HfTa3O8 (space group P2/c) by HSE06 (remark: doubtful: it includes the strain energy of another functional's geometry) -> heat of formation -2.63 eV/atom
Y2AgGe6 (space group Amm2) by r2SCAN -> density 6.521 g/cm^3, average nearest-neighbor distance ⟨d_NN⟩ 2.598 angstrom, length of lattice vector a 4.112 angstrom, cell parameter along the b axis 4.037 angstrom, c lattice constant 22.13 angstrom, average of the 5 shortest interatomic distances from the Ag site 2.547 angstrom
TlLaSe2 (space group R-3m) by r2SCAN -> length of lattice vector a 4.414 angstrom, c lattice constant 23.01 angstrom, density 6.431 g/cm^3, average nearest-neighbor distance ⟨d_NN⟩ 3.111 angstrom
PtNi2 (space group P-3m1) by PBEsol -> density 14.09 g/cm^3, average nearest-neighbor distance ⟨d_NN⟩ 2.486 angstrom, length of lattice vector a 2.625 angstrom, c lattice constant 6.172 angstrom, average of the 12 shortest interatomic distances from the Ni site 2.573 angstrom
Ga4SiC4 (space group P63mc) by PBEsol -> hole effective mass (harmonic mean over directions) 0.483 m_e
C4H12Si (space group Pnma) by non-SCC DFTB+LJ (tight binding) -> computed electronic band gap 13.23 eV
Sn5Se6 (space group C2/m) by OFR2 (remark: doubtful: it includes the strain energy of another functional's geometry) -> heat of formation -0.40 eV/atom
V3BaO8 (space group C2/m) by PBEsol -> density of states within about 0.4 eV of the Fermi energy 0.308 states/eV per atom, spin polarization ratio near the Fermi energy 77.54 %, maximum spin magnetic moment on a single atom 0.805 μB